formula & space group & case & functional & atomic volume [Å³/atom] \\
\hline
TaPd & P4/nmm, #129 & (001) biaxial strain, ε = -1.5% & PET-MAD-S 1.6 (machine-learned potential) & 16.1 \\
Fe2Pb & P-3m1, #164 & - & r2SCAN & 16.3 \\